- Hf2Pb (space group I4/mcm): DFT-r2SCAN D_calc 13.64 g/cc, average nearest-neighbour interatomic distance 2.880 Å, length of lattice vector a 6.919 Å, unit cell dimension c 5.740 Å, ⟨dNN⟩ (Pb site, 10-fold coordination) 2.981 Å
- monoclinic NaTbO₂ (space group #12), ordering with P2/m symmetry, 50% of pairs unlike: DFT-PBEsol D_calc 6.401 g/cc, average nearest-neighbour interatomic distance 2.351 Å
- orthorhombic NbNiMo₄ (space group #65): DFT-r2SCAN D_calc 9.683 g/cc, average nearest-neighbour interatomic distance 2.667 Å, length of lattice vector a 4.480 Å, cell parameter along the b axis 9.316 Å, unit cell dimension c 4.400 Å, ⟨dNN⟩ (Ni site, 8-fold coordination) 2.736 Å
- triclinic Mg₃Zr₂TaZn₃Sn₃ (space group #2), ordering with P1̄ symmetry, 44% of pairs unlike: DFT-r2SCAN D_calc 7.193 g/cc, average nearest-neighbour interatomic distance 2.935 Å, length of lattice vector a 6.057 Å, cell parameter along the b axis 9.316 Å, unit cell dimension c 9.536 Å
- YRhC (space group P42/mmc): DFT-r2SCAN D_calc 6.856 g/cc, average nearest-neighbour interatomic distance 2.123 Å, length of lattice vector a 3.819 Å, unit cell dimension c 6.770 Å, ⟨dNN⟩ (Rh site, 2-fold coordination) 1.909 Å
- orthorhombic Ba₂ZnGa (space group #44): DFT-r2SCAN D_calc 5.386 g/cc, average nearest-neighbour interatomic distance 3.014 Å, ⟨dNN⟩ (Ga site, 2-fold coordination) 2.540 Å
- TiTeSe (space group P-3m1): r2SCAN+rVV10 D_calc 5.637 g/cc, average nearest-neighbour interatomic distance 2.641 Å, length of lattice vector a 3.662 Å, unit cell dimension c 25.81 Å, ⟨dNN⟩ (Ti site, 6-fold coordination) 2.663 Å; vs experiment: TiTeSe (CdI2 type, P-3m1): density 5.79 g/cm³ (X-ray diffraction)
- monoclinic SrZn₂PbTe₄ (space group #10): DFT-PBEsol D_calc 6.826 g/cc, average nearest-neighbour interatomic distance 2.916 Å, length of lattice vector a 7.309 Å, cell parameter along the b axis 4.324 Å, unit cell dimension c 7.580 Å, conventional unit cell angle β 108.1 °